[HSE] anatase-type ZrO2: formation energy = -3.58 eV/atom; vs experimental value: ZrO2 (phase not stated): formation enthalpy -1090 kJ/mol (298 K)
[r²SCAN] ordered Mg0.25Zn0.75O [#8]: formation energy = -1.93 eV/atom